dissociative electron attachment to gas-phase AlH₃(AsH₃) yielding H⁻ and AlH₂(AsH₃) was studied in PBE0-D3(BJ)//ωB97X-D3(BJ) (remark: not checked against measurements), where its thermochemical reaction threshold ΔE(0 K) equals 2.79 eV.

the ionizing electron collision that splits a free SnCl molecule to give Cl + Sn⁺ + 2e was studied in B2GP-PLYP-D3(BJ)//ωB97X-D3(BJ) (remark: not checked against measurements), where its thermochemical reaction threshold ΔE(0 K) equals 10.92 eV.

the gas-phase dissociative ionization e⁻ + Pt(MeCp)Me3 → PtMe3 + MeCp⁺ + 2 e⁻ was studied in PBE0-D3(BJ)//ωB97X-D3(BJ) (remark: not checked against measurements; a ground state's spin is unsure), where its thermochemical reaction threshold ΔE(0 K) equals 11.05 eV.

Within ωB97M-V//ωB97X-D3(BJ), the F-loss channel forming CoO⁻ in DEA to gaseous CoOF (remark: not checked against measurements; a ground state's spin is unsure) is found to have a thermochemical reaction threshold ΔE(0 K) of 3.41 eV.

Within ωB97M-V//ωB97X-D3(BJ), the gas-phase ion-pair formation e⁻ + Se(NMe2)(OH) → Se(OH)⁻ + NMe2⁺ + e⁻ (remark: not checked against measurements; a ground state's spin is unsure; the ion is taken intact, though it has a lower isomer) is found to have a thermochemical reaction threshold ΔE(0 K) of 9.32 eV.

the gas-phase dissociative electron attachment e⁻ + WO2(OEt)2 → WO(OEt)2 + O⁻ was studied in B2GP-PLYP-D3(BJ)//ωB97X-D3(BJ) (remark: not checked against measurements), where its thermochemical reaction threshold ΔE(0 K) equals 5.70 eV.

dissociative ionization of gaseous SnBr₃ into SnBr₂ + Br⁺ + 2 e⁻ by electron impact was studied in ωB97M-V//ωB97X-D3(BJ) (remark: not checked against measurements), where its thermochemical reaction threshold ΔE(0 K) equals 13.09 eV.

dissociative electron ionisation of an isolated ReO₃Cl molecule into ReO₂Cl⁺, atomic oxygen and 2 outgoing electrons was studied in B2GP-PLYP-D3(BJ)//ωB97X-D3(BJ) (remark: not checked against measurements), where its thermochemical reaction threshold ΔE(0 K) equals 15.88 eV.

Within ωB97M-V//ωB97X-D3(BJ), the gas-phase dissociative ionization e⁻ + SbMe2(iPr) → SbMe(iPr) + CH3⁺ + 2 e⁻ (remark: not checked against measurements) is found to have a thermochemical reaction threshold ΔE(0 K) of 12.28 eV.

the dipolar dissociation (DD) channel e⁻ + CoCl₃ → Cl⁻ + [CoCl₂]⁺ + e⁻ (gas phase) was studied in B2GP-PLYP-D3(BJ)//ωB97X-D3(BJ) (remark: not checked against measurements), where its thermochemical reaction threshold ΔE(0 K) equals 8.76 eV.

Within CCSD(T)//ωB97X-D3(BJ), the dipolar dissociation (DD) channel e⁻ + InHFCl → H⁻ + [InFCl]⁺ + e⁻ (gas phase) (remark: not checked against measurements) is found to have a thermochemical reaction threshold ΔE(0 K) of 10.71 eV.

Within CCSD(T)//ωB97X-D3(BJ), the gas-phase dissociative ionization e⁻ + Sc(OH)2 → Sc(OH) + OH⁺ + 2 e⁻ (remark: not checked against measurements) is found to have a thermochemical reaction threshold ΔE(0 K) of 18.07 eV.

dissociative electron ionisation of an isolated SnCl₂(OH₂) molecule into SnCl(OH₂)⁺, atomic chlorine and 2 outgoing electrons was studied in ωB97M-V//ωB97X-D3(BJ) (remark: not checked against measurements), where its thermochemical reaction threshold ΔE(0 K) equals 10.46 eV.

the gas-phase dissociative ionization e⁻ + 4-ClC6H4NH2 → C6H4Cl (SMILES Clc1cc[c]cc1) + NH2⁺ + 2 e⁻ (parent molecule: 4-chloroaniline) was studied in ωB97M-V//ωB97X-D3(BJ), where its thermochemical reaction threshold ΔE(0 K) equals 15.62 eV.

Within PBE0-D3(BJ)//ωB97X-D3(BJ), dissociative electron ionisation of an isolated AsH₂ molecule into AsH⁺, atomic hydrogen and 2 outgoing electrons (remark: not checked against measurements) is found to have a thermochemical reaction threshold ΔE(0 K) of 12.51 eV.

the gas-phase dissociative electron attachment e⁻ + AlMe2Ph → AlMePh + CH3⁻ was studied in r²SCAN-D4//ωB97X-D3(BJ) (remark: not checked against measurements), where its thermochemical reaction threshold ΔE(0 K) equals 3.43 eV.